CuAu-type In0.5Ga0.5As, Pt(Ga) center, μ_tot(q = 0) = 1 μB, μ_tot(q = -1) = 0 μB by HISS + one-dimensional multiphonon theory with HSE06 coupling (remark: from an extrapolated curve; other routes probably dominate; such values missed their lab check badly, and real capture can be far faster) -> hole capture cross-section σp at 300 K via direct multiphonon emission, defect charge q = -1 before capture 4e-16 cm²
In in place of one Co atom 0.7 Å below the Si-terminated CoSi2(111) surface, In relaxes off the site by RPBE on rescaled rev-vdW-DF2 geometries (remark: the same calculation in rev-vdW-DF2 missed its lab check on pure metals; the thin clean slab is slightly more stable with its upper planes slid) -> formation energy of substitutional In on the Co site relative to InH3(g) − 3/2 H2(g) and ferromagnetic Co(s) -0.40 eV
amorphous In-Ga-Zn oxide (In:Ga:Zn = 1:1:4), Ga atom (neighbours O at 1.81, 1.81 and 1.84 Å; H at 1.73 Å; nearest metal Zn at 2.72 Å; 1.73 Å from the defect) at an O vacancy holding two H (charge 0; as two H on metals; the missing O was bonded to 1 Ga and 2 Zn; nearest metals Zn at 1.8 Å, Zn at 1.9 Å, Ga at 2.4 Å, Zn at 3.3 Å and Ga at 3.3 Å) by HSE06 on r2SCAN geometries (remark: such values missed their lab check; a learned potential made the glass) -> ⁷¹Ga quadrupole coupling constant (C_Q) 19.7 MHz, quadrupole asymmetry parameter η 0.59
SiCl(CH3)3 adsorbed on Mo(110) by optB88-vdW//rev-vdW-DF2 (remark: the same calculation in rev-vdW-DF2 missed its lab check) -> ΔE_ads (negative for stable adsorption) -0.77 eV, formation energy referenced to gas-phase CH4, SiH4, HCl and H2 -1.15 eV
bare, unpassivated (100) MgO, surface Mg atom (bonded to 5 O, and to N of the adsorbate; 0.1 Å above the adsorbate-free surface's top heavy atom; one of 2 alike) beside intact adsorbed N2H4, surface coverage 0.71 nm⁻² by r2SCAN+rVV10 -> min. Mg-O bond distance 2.10 angstrom, largest bond length d(Mg–O) 2.17 angstrom, bond length between surface Mg and adsorbate N 2.37 angstrom
the second transition state in the aqueous cleavage of the Si-O bond of Si(OSiH3)2(OH)-OSiH3 (a cluster model of SiO2) by water, 3 further explicit waters, in pure water, associative path; at this point: H transfer by ωB97M-V/SMD//B3LYP-D4 -> WBI of the Si–O bond to the leaving group 0.54, partial charge on the central Si from IAO population analysis 1.87 e, IAO charge q(O) of the leaving atom -1.01 e
clean a-Al2O3, reaction Al(CF3COO)* + CF3COOH(g) → Al(CF3COO)2* + H* (on O) at a top Al atom (originally bonded to 3 O), simulation cell with a 1.11 nm² cross-section parallel to the surface by HSE06-D3(BJ)//r2SCAN+rVV10 (remark: not checked against measurements; one patch of a glass that a learned potential made) -> ligand-uptake reaction energy -2.88 eV
amorphous Ga2O3, Ga atom (neighbours O at 1.90, 2.01, 2.01, 2.05 and 2.18 Å; H at 1.73 Å; nearest metal Ga at 2.96 Å; 1.73 Å from the defect) at an O vacancy holding one H (charge 0; as H on metal; the missing O was bonded to 3 Ga; nearest metals Ga at 2.2 Å, Ga at 2.4 Å, Ga at 2.6 Å, Ga at 3.1 Å and Ga at 3.3 Å) by LAK on r2SCAN geometries (remark: a learned potential made the glass; this form is never the stable one in HSE06) -> site-projected s spin magnetisation (PAW sphere) 0.002 electrons, p component of the local spin magnetization in the PAW sphere 0.002 electrons, spin-up minus spin-down d occupation in the atom's PAW sphere 0.002 electrons